We ran PBEsol on the Co3Mn3Si2 (11-20) surface (R3m) (7.9 Å thick film) (remark: doubtful: the cells may be in different spin or electronic states, so their differences needn't come from the stated change) and found that its density of electronic states g(E) within roughly 0.2 eV on either side of the Fermi level is 0.704 states/eV per atom, its DOS spin polarization near E_F is 34.81 % and its highest spin moment of any atom is 3.215 μB.
We ran HISS on the (0 0 1) facet of GaVO4 (gallium vanadate) (C2/m) (12.4 Å thick film) and found that its computed E_g^dir is 4.337 eV.
When Bi3SbSe4Cl4 (Cm) is calculated with r2SCAN+D3(BJ), the average electronic part of the relative permittivity is 6.605 and the long-wavelength refractive index n_∞ averaged over polarisation directions is 2.570.
We ran PBEsol on the Zn_Mn defect in AlB2-type manganese diboride (P6/mmm) (1-in-8 replacement) and found that its density of electronic states g(E) within roughly 0.4 eV on either side of the Fermi level is 0.303 states/eV per atom, its DOS spin polarization near E_F is 12.46 %, its total magnetic moment per cell is 3.857 μB and its highest spin moment of any atom is 2.412 μB.
When a two-dimensional (2D) nanosheet of Ta2FeS6 (C2/m) (1-layer) is calculated with r2SCAN+rVV10, the net magnetization is 0.3 Bohr magnetons per atom.
We ran HSE06 on the SnAu2In2 (0 1 0) surface (P21/m) (9.4 Å thick film) and found that its computed band gap is 0.0 eV.
When Ca6Zn5Ga (Cmmm) is calculated with PET-OMat-S (machine-learned potential) (remark: without LO-TO splitting), the highest Γ-point phonon frequency is 185 cm⁻¹.
When the RhTa (0 0 1) surface (P4/nmm) (6.0 Å thick film) is calculated with PBEsol+DMFT, the largest persistent d-electron local moment in the paramagnet is 0.020 μB, the highest instantaneous on-site magnetic moment of the d electrons is 1.264 μB and the quasi-particle mass in units of the bare band mass is 1.023.
When InRh4Ca2Sb3 (P-4m2) is calculated with HSE06, the density of electronic states g(E) within roughly 0.4 eV on either side of the Fermi level is 0.444 states/eV per atom.
We ran N12 on Cu4YAs2 (P42/mnm) and found that its computed band gap is 0.0 eV.
When the Zn_Ni defect in shandite (Pb2Ni3S2) (1-in-12 replacement) is calculated with optPBE-vdW (remark: doubtful), the substitutional energy is 0.6 eV.
We ran r2SCAN on Be substituting for Cu in delafossite LaCuO2 (R-3m) (25% Be) (remark: doubtful: the moment doesn't fit the electron count, so bands are partly filled on this k-mesh) and found that its total magnetic moment per cell is 0.852 μB and its highest spin moment of any atom is 0.025 μB.
When the V_O⁰ defect (site 3 of 3) in Cr2Si2O7 (C2/m) (33-atom supercell) is calculated with r2SCAN+rVV10 (remark: not the ground state), the computed widest DOS gap near the Fermi level E_F is 1.747 eV and the computed energy of the lowest unoccupied state relative to the highest occupied state is 1.747 eV.
When the CaSr3Ba3 (0001) surface (P63/m) (6.9 Å thick film) is calculated with vdW-DF-cx (remark: doubtful: it includes the strain energy of another functional's geometry), the surface formation energy is 0.5 J/m^2.
We ran HSE03 on the Ga2Ta3N (0 0 1) surface (P4132) (7.0 Å thick film) (remark: doubtful: it includes the strain energy of another functional's geometry) and found that its surface formation energy is 2.4 J/m^2.
We ran HSE06 on the (010) surface of Ca2AlBiO6 (P21/c) (11.1 Å film) and found that its computed band gap is 2.0 eV.
When the N_O defect (site 14 of 15) in Magnéli phase Ti8O15 (1-in-30 replacement) is calculated with SevenNet-0 (machine-learned potential), the substitutional energy is 2.7 eV.
We ran r2SCAN on In substituting for Nb in Nb4N5 (I4/m) (1 in 16) and found that its density of electronic states g(E) within roughly 0.4 eV on either side of the Fermi level is 0.193 states/eV per atom.
We ran PBEsol on a neutral N interstitial in HfNb2WN4 (P-6m2) (32-atom cell) and found that its density of electronic states g(E) within roughly 0.4 eV on either side of the Fermi level is 0.308 states/eV per atom.
When Ga2AgNaSe4 (I-4) is calculated with PBEsol, the electron band mass is 0.12 m_0.
We ran HSE12s on the (100) surface of Sc2ZnAl2 (P4/mbm) (6.5 Å film) and found that its density of electronic states g(E) within roughly 0.2 eV on either side of the Fermi level is 0.659 states/eV per atom.
When BaSrAs4F16 (C2/m) is calculated with rev-vdW-DF2 (remark: doubtful), the electron band mass is 3.12 m_0.
We ran r2SCAN on the Ru_In defect in ZB indium arsenide (1-in-16 replacement) and found that its unit-cell edge length a is 6.079 angstrom, its average distance from the impurity site to the 4 nearest atoms is 2.380 angstrom and its atomic volume change ΔΩ/Ω_0 is -1.403 %.
We ran vdW-DF on Zr substituting for Bi in Ba2BiNbO6 (C2/c) (1 in 4) (remark: doubtful: it includes the strain energy of another functional's geometry) and found that its substitutional energy is -5.5 eV.